Formula; Space group; Case; Theory; Cost of the cheapest exchange of two atoms by a learned potential [eV]; Height of the lowest other order in a small cell by a learned potential [meV per atom]
ordered K1.5Na0.5S; Ibam, No. 72; pair: K Na; a learned potential; 0.04; -4
Cu1 Ni1 O2; I41/amd, No. 141; pair: Cu Ni; a learned potential; 0.68; -6
Al1 Co2 Si2; P-3m1, No. 164; pair: Al Si; a learned potential; -0.02; -27